Calculated properties

Compound	Space group	Theory	Remark	Mean electron effective mass [electron masses]
SrCaGe	P6̄2m	hybrid DFT (HSE06)	doubtful: the gap is so narrow that the bands may be inverted	0.07